hexagonal La2O3 (P-3m1), Zr on La's site next to interstitial O, charge +2, spin 1/2, about C1 symmetry, nucleus: O with 4 La at 2.36 to 2.45 Å, 3.78 Å from the atom with the most spin
functional: HSE06
isotropic ¹⁷O hyperfine coupling a: -3.62 MHz
axial ¹⁷O hyperfine coupling b (A∥ = a + 2b): -3.80 MHz
quadrupole coupling eQVzz/h of ¹⁷O: -0.48 MHz
field-gradient asymmetry η: 0.18
net spin on the atom (in its Voronoi cell): 0.021 electrons
net s spin on the atom (in its PAW sphere): 0.001 electrons

low quartz (silica), carbon–sulfur defect pair (C_O–S_O), charge +1, spin 1/2, about C1 symmetry, nucleus: O with 2 Si at 1.61 to 1.62 Å, 2.69 Å from the atom with the most spin
functional: PBEsol on HSE06 geometries
isotropic ¹⁷O hyperfine coupling a: -3.82 MHz
axial ¹⁷O hyperfine coupling b (A∥ = a + 2b): -5.32 MHz
quadrupole coupling eQVzz/h of ¹⁷O: -4.71 MHz
net spin on the atom (in its Voronoi cell): 0.031 electrons

MgO (magnesium oxide) (Fm-3m), lithium–nitrogen defect pair (Li_Mg–N_O), charge +1, spin 1/2, about C1 symmetry, nucleus: O with 5 Mg at 2.02 to 2.07 Å and 1 Li at 2.30 Å, 2.73 Å from the atom with the most spin
functional: PBEsol on HSE06 geometries
remark: this charge is never the stable one
isotropic ¹⁷O hyperfine coupling a: -2.80 MHz
axial ¹⁷O hyperfine coupling b (A∥ = a + 2b): -6.13 MHz
quadrupole coupling eQVzz/h of ¹⁷O: 1.05 MHz
net spin on the atom (in its Voronoi cell): 0.037 electrons

monoclinic ZrO2 (P21/c), C on O's site next to N on O's site, charge +2, spin 1/2, on the O site with 3 Zr at a mean 2.09 Å and the O site with 3 Zr at a mean 2.09 Å, about C1 symmetry, nucleus: O with 4 Zr at 2.13 to 2.29 Å, 2.61 Å from the atom with the most spin
functional: HSE06
isotropic ¹⁷O hyperfine coupling a: -11.5 MHz
axial ¹⁷O hyperfine coupling b (A∥ = a + 2b): -2.46 MHz
quadrupole coupling eQVzz/h of ¹⁷O: -0.93 MHz
field-gradient asymmetry η: 0.20
net spin on the atom (in its Voronoi cell): 0.020 electrons
net s spin on the atom (in its PAW sphere): 0.001 electrons

cubic yttrium oxide (Ia-3), yttrium-site aluminum (Al_Y), charge +2, spin 1, on the Y site with 6 O at a mean 2.28 Å, about C2 symmetry, nucleus: O with 4 Y at 2.22 to 2.38 Å, 2.74 Å from the atom with the most spin, mean of 2 alike
functional: DD-PBE0 on HSE06 geometries
isotropic ¹⁷O hyperfine coupling a: -7.34 MHz
axial ¹⁷O hyperfine coupling b (A∥ = a + 2b): -6.14 MHz
net spin on the atom (in its Voronoi cell): 0.069 electrons

zinc-blende GaP (F-43m), O on P's site next to Si on Ga's site, charge +1, spin 1/2, about Cs symmetry, nucleus: O with 1 Si at 1.64 Å and 1 Ga at 2.00 Å, part of the defect, 2.96 Å from the atom with the most spin
functional: r²SCAN on HSE06 geometries
remark: this charge is never the stable one; in a test radical the isotropic part was over 25% off the all-electron value
isotropic ¹⁷O hyperfine coupling a: -146 MHz
axial ¹⁷O hyperfine coupling b (A∥ = a + 2b): -4.94 MHz

rutile tin dioxide (P42/mnm), tin-site gold (Au_Sn), charge 0, spin 1/2, about C2h symmetry, nucleus: O with 1 Au at 2.02 Å and 2 Sn at 2.09 Å, 2.02 Å from the atom with the most spin, mean of 2 alike
functional: r²SCAN on HSE06 geometries
remark: in a test radical the isotropic part was over 25% off the all-electron value
isotropic ¹⁷O hyperfine coupling a: -18.4 MHz
axial ¹⁷O hyperfine coupling b (A∥ = a + 2b): -3.81 MHz

baddeleyite-type hafnium oxide, carbon–tantalum defect pair (C_O–Ta_Hf), charge 0, spin 1/2, on the O site with 4 Hf at a mean 2.20 Å, about C1 symmetry, nucleus: O with 3 Hf at 2.13 to 2.29 Å and 1 Ta at 2.26 Å, 2.62 Å from the atom with the most spin
functional: DD-PBE0 on HSE06 geometries
remark: this charge is never the stable one
isotropic ¹⁷O hyperfine coupling a: -15.5 MHz
axial ¹⁷O hyperfine coupling b (A∥ = a + 2b): -4.70 MHz
quadrupole coupling eQVzz/h of ¹⁷O: -1.55 MHz
net spin on the atom (in its Voronoi cell): 0.029 electrons